DFT results

According to PBE0@PBE, Ge2SiN4 (R3m, rhombohedral) (-1.5% (0001) biaxial strain) has a calculated energy gap of 3.79 eV.